NH3 adsorbed on 4H-SiC(0001), with one OH on each top Si atom, coverage 1.02 per nm², intact
functional: r2SCAN+rVV10
remark: not checked against measurements; an idealized termination
ΔE_ads (negative means binding): -0.46 eV

an isolated pair of neutral P and K atoms, lowest electronic state found, classical scattering by the repulsive part of the potential, P striking K at rest, by laboratory energy
functional: scalar-relativistic r2SCAN
remark: not checked against measurements
nuclear stopping cross-section ε_n at an incident energy of 179 eV: 298 eV Å²
nuclear stopping cross-section ε_n at an incident energy of 538 eV: 505 eV Å²
nuclear stopping cross-section ε_n at an incident energy of 1792 eV: 720 eV Å²
nuclear stopping cross-section ε_n at an incident energy of 5377 eV: 931 eV Å²

clean (0001) face of Al2O3 in the alpha phase, C atom (bonded to 3 H and C; C-C 1.47 Å) of intact adsorbed acetylacetone (enol), areal coverage of 0.73 per square nanometer
functional: r2SCAN ΔSCF on r2SCAN+rVV10 geometries
remark: at best metastable, as a reacted form is lower
C 1s binding energy (referenced to the vacuum level of the adsorbate-free surface, calibrated to one measured line): 291.10 eV

isolated neutral Al–Rh atom pair, lowest-energy state found, zero impact parameter, as a function of c.m. collision energy
functional: scalar-relativistic MP2
remark: not checked against measurements
r_min(E = 1000 eV): 0.517 angstrom
r_min(E = 3000 eV): 0.3481 angstrom

a-Ru2Al3, generated by the melt-quench method, ionic motion neglected
functional: LDA + Kubo-Greenwood on PBEsol geometries
remark: the same calculation in r2SCAN missed its lab check on glasses; the true value may be far higher, owing to localization; a learned potential made the glass
residual resistivity ρ_0: 311 micro-ohm cm

gaseous BMe2(O2CH)
functional: PBE0-D3(BJ)
R(B-C), central atom-ligand: 1.572 angstrom
R(B-O), central atom-ligand: 1.631 angstrom
central B atomic charge from intrinsic atomic orbitals: 0.47 e
Bader partial charge on the B centre: 2.09 e

a-SiO2 slab with 4.1 surface OH per nm², reaction O-H* + CoCp2 → O-Co(C5H5)* + CpH (CoCp2 = bis(cyclopentadienyl)cobalt) at a full inhibitor layer of bis(dimethylamino)dimethylsilane (bound by SiMe2(NMe2)2 + H* → SiC4H12N* + C2H7N; 2.1 per nm²), less one molecule per cell,, surface cell area 1.45 nm²
functional: optB88-vdW//r2SCAN+rVV10
remark: not checked against measurements; from a constrained structure, not a true saddle; one patch of a glass that a learned potential made; the reference layer relaxed to a lower form; the slab has a lower form
E_TS relative to the separated reactants: 0.34 eV
activation energy from the adsorbed state: 1.28 eV
change in transition-state energy due to the inhibitor (inhibited − uninhibited, most favorable site on each): 0.60 eV

non-crystalline In–Ga–Zn oxide with [In]:[Ga]:[Zn] = 5:1:6, O atom (bonded to 1 In and 3 Zn; 2.68 Å from the defect) at an O vacancy holding two H (charge +2; as one H on metal and a hydroxyl; the missing O was bonded to 1 In and 3 Zn; nearest metals Zn at 1.8 Å, In at 2.0 Å, Zn at 2.4 Å, Zn at 2.4 Å and In at 3.6 Å)
functional: r2SCAN
remark: not checked against measurements; a learned potential made the glass; includes a lasting rearrangement of the glass; without the cell's charged background, about 0.2 eV higher per unit of positive charge; with the core hole its sign may differ
O 1s binding energy shift in the initial-state approximation, relative to the O mean in the pristine film: 0.16 eV
initial-state contribution to the O 1s binding energy shift, referenced to the same atom with no defect present: -0.15 eV

amorphous In-Ga mixed oxide with a molar In-to-Ga ratio of 1:1, O atom (bonded to 1 In and 2 Ga at 1.81 to 2.34 Å), quenched structure 4, no defects
functional: HSE06 on r2SCAN geometries
remark: such values missed their lab check; a learned potential made the glass
electric quadrupole coupling constant C_Q of the O-17 nucleus: 5.88 MHz

β-Si3N4 (space group P63/m), P on Si's site, net spin 1 μB at charge 0 and 0 μB at charge -1, in a metastable form at charge 0
functional: DD-r2SCAN
remark: one charge is never the lowest (negative U); it has rearranged away from the named sites; such values missed their lab check
E(q = 0, R_eq of q = -1) − E(q = 0, R_eq of q = 0): 2.33 eV
E(q = -1, R_eq of q = 0) − E(q = -1, R_eq of q = -1): 2.77 eV

amorphous HfO2 with 6.7 OH per nm², reaction [C4H10N]* + HfCl4 → Cl* + [C4H10N]HfCl3 at a full inhibitor layer of butylamine (bound by BuNH2 + OH* → C4H10N* + H2O; 4.2 per nm²), 1.19 nm² cell, gas at 10 Pa
functional: transition-state theory on HSE06-D3(BJ)//r2SCAN+rVV10
remark: not checked against measurements; one patch of a glass that a learned potential made; with estimated vibrations
log10 of the rate constant from the adsorbed state in s⁻¹ at 250 °C: 4.8

CH3CHC adsorbed on Si-terminated hexagonal MoSi2(10-11)
functional: rev-vdW-DF2
shortest adsorbate-to-substrate C–Si bond distance: 1.91 angstrom
shortest adsorbate-to-substrate C–Mo bond distance: 2.26 angstrom
longest C–C bond in the adsorbed species: 1.50 angstrom
r(C–H) within the adsorbate: 1.10 angstrom

the aqueous conversion of [Au(C2O4)(OH)(H2O)] (square planar, singlet, ligand bound by 2 carboxyl O) to [Au(C2HO4)(OH)2(H2O)] (square planar, singlet, ligand bound by 1 carboxyl O, protonated at carboxyl O), balanced by liquid water; ligand, in any protonation state: oxalate
functional: ωB97M-V/SMD//B3LYP-D4 with 12 explicit outer waters and a learned potential's vibrations
remark: not checked against measurements; unsure by about 10 kJ/mol
standard free energy change ΔG° at 25 °C: 35.0 kJ mol⁻¹

aqueous conversion of [Fe(NH3)3(H2O)3]²⁺ (octahedral, quintet) to [Fe(NH3)3(H2O)2]²⁺ (trigonal bipyramidal, quintet), stoichiometry completed with H₂O(l)
functional: ωB97M-V/SMD//B3LYP-D4 with no outer waters
remark: not checked against measurements
standard free energy change ΔG° at 25 °C: 10.1 kJ mol⁻¹

oxygen interstitial defect in a-Ga-Zn-O, Ga/Zn = 5/1, at a site where it rests at charge 0 as a peroxide ion, with O bonded to Ga at 1.84 Å, and O bonded to Ga at 1.87 Å, Ga at 1.93 Å
functional: HISS
remark: a learned potential made the glass; not checked against measurements, and a related check on crystals missed; a single hole may be bound too weakly; one site in one model; a lower form of another sort isn't counted
U_eff: -0.67 eV

cyclo-CH2CH2CHCHCH adsorbed on Rh(111)
functional: rev-vdW-DF2
shortest adsorbate-to-substrate C–Rh bond distance: 2.12 angstrom
longest C–C bond in the adsorbed species: 1.55 angstrom